Simulation summary

We ran r2SCAN meta-GGA on Sn2Sb2Te3Se2 (space group Cm) and found that its calculated band gap is 0.0 eV.

When spinel CdIn2O4 (+1% strain along [001], no Poisson relaxation) is calculated with HSE06 hybrid DFT, the calculated band gap is 2.5 eV.

We ran r2SCAN meta-GGA on MgCdSSe (space group P3m1) (at 2 GPa) and found that its calculated band gap is 2.0 eV.

When CaPtAl (space group P-62m) is calculated with HSE06 hybrid DFT, the calculated band gap is 0.0 eV.

As measured, unstrained CaO (rocksalt, Fm-3m) has a band gap of 6.9 eV. We ran HSE06 hybrid DFT on rock-salt CaO (space group Fm-3m) (+5.4% shear strain between [110] and [001]) and found that its calculated band gap is 5.2 eV.

We ran rVV10 on PbMgS2 (space group C2/m) (remark: doubtful: it relaxed to a cell whose proportions differ from the given one's by over 8%) and found that its calculated band gap is 0.9 eV.

When MgCd5Te6 (space group C222) (strained +4.5% in shear between [010] and [001]) is calculated with r2SCAN+D3(BJ), the calculated band gap is 1.4 eV.

Experiment gives unstrained Mo (Im-3m) a band gap of 0 eV (a metal, no gap). We ran PBEsol+DMFT on Mo (space group Im-3m) (biaxially strained by -0.8% in the (111) plane) and found that its calculated band gap is 0.0 eV.

We ran DD-RSH-CAM on Cs2O8IBr (space group I-4m2) (biaxially strained by +1% in the (001) plane) and found that its calculated band gap is 8.2 eV.

When PbTe2 (space group Pa-3) is calculated with sX-LDA, the calculated band gap is 0.3 eV.

As measured, unstrained ZnS0.5Te0.5 (alloy) has a band gap of 2.36 eV. When Zn2STe (space group P3m1) (uniaxial strain ∥ [0001]: +3%) is calculated with HSE06 hybrid DFT, the calculated band gap is 1.1 eV.

When VSi5C6 (space group P3m1) is calculated with HSE03, the calculated band gap is 0.0 eV.

When LiAg3I4 (space group I-42m) (biaxially strained by +2% in the (001) plane) is calculated with DFT (PBEsol), the calculated band gap is 1.8 eV.

We ran HSE06 hybrid DFT on ZnRhF6 (space group R-3) and found that its calculated band gap is 2.2 eV.

We ran r2SCAN+rVV10 on ScNi4Cu (space group F-43m) (at 2 GPa) and found that its calculated band gap is 0.0 eV.

When LiVOsGe (space group F-43m) (in the unit cell of LiVOsSi) is calculated with HSE06 hybrid DFT, the calculated band gap is 0.9 eV.

When CdZn3SeS3 (space group Amm2) is calculated with HSE06 hybrid DFT, the calculated band gap is 2.1 eV.

We ran r2SCAN+D3(BJ) on NbSn3S8 (space group P-3m1) and found that its calculated band gap is 0.0 eV.

When SrRuCdH6 (space group R3m) is calculated with r2SCAN+D3(BJ)+SOC, the calculated band gap is 2.7 eV.

We ran DD-RSH-CAM on Ca3VN3 (space group Cmcm) and found that its calculated band gap is 2.4 eV.

We ran HSE06 hybrid DFT on LiCuGa2Se2S2 (space group C2) and found that its calculated band gap is 2.0 eV.

We ran B1WC on RbClF (space group I4/mmm) (in the unit cell of KClF) and found that its calculated band gap is 4.6 eV.

We ran HISS on Sr2CaSbBr3 (space group P4/mmm) and found that its calculated band gap is 2.5 eV.

We ran mBEEF on ZnHg2Te3 (space group I212121) and found that its calculated band gap is 0.0 eV.